{"formula": "In3I2Br", "sg": "P-6m2", "xc": "LDA", "formation energy [eV/atom]": -0.7}
{"formula": "Zr2S2TeSe", "sg": "P3m1", "xc": "r²SCAN", "remark": "doubtful: it includes the strain energy of another functional's geometry", "formation energy [eV/atom]": -1.5}
{"formula": "SnGe9", "sg": "R3m", "xc": "r²SCAN", "remark": "doubtful: it includes the strain energy of another functional's geometry", "formation energy [eV/atom]": 0.0}
{"formula": "Cd2InN", "sg": "Cmcm", "xc": "PBE", "formation energy [eV/atom]": 0.4}
{"formula": "TaInS2", "sg": "P-6m2", "xc": "PBE", "formation energy [eV/atom]": -0.9}
{"formula": "KLaTi2O6", "sg": "Pmm2", "xc": "PBE", "formation energy [eV/atom]": -3.2}
{"formula": "FeNi", "sg": "Pm-3m", "xc": "SCAN", "remark": "doubtful: it includes the strain energy of another functional's geometry", "formation energy [eV/atom]": 0.0}
{"formula": "TmGd2Pd4Ge4", "sg": "Immm", "xc": "PBE+U", "formation energy [eV/atom]": -0.9}
{"formula": "Sn3Ge4Si3", "sg": "R3m", "xc": "PBE", "formation energy [eV/atom]": 0.1}
{"formula": "HfNbAs4", "sg": "Cm", "xc": "MS2", "remark": "doubtful: it includes the strain energy of another functional's geometry", "formation energy [eV/atom]": -0.7}
{"formula": "YTiO3", "sg": "Pm-3m", "xc": "PBE", "formation energy [eV/atom]": -3.0}
{"formula": "SrCu2P2O6", "sg": "I4/mcm", "xc": "MACE-MPA-0 (machine-learned potential)", "formation energy [eV/atom]": -1.5}
{"formula": "Ca3LaSi8", "sg": "P-4m2", "xc": "revTPSS", "remark": "doubtful: it includes the strain energy of another functional's geometry", "formation energy [eV/atom]": -0.5}
{"formula": "TiNbMoSi6", "sg": "P2", "xc": "WC", "formation energy [eV/atom]": -0.6}
{"formula": "Cs3Sr", "sg": "Pm-3m", "xc": "LDA", "formation energy [eV/atom]": 0.1}
{"formula": "Nb2GeS", "sg": "Imm2", "xc": "PBE", "remark": "doubtful: it includes the strain energy of another functional's geometry", "formation energy [eV/atom]": -0.7}